HSE06 gives the (010) surface of TiMoAl2 (Imm2) (12.6 Å film) a workfunction of 4.26 eV.
r2SCAN predicts that a (100)-oriented surface of C1 Mo1 W1 (No. 29) (12.1 Å thick film) has a workfunction of 4.22 eV.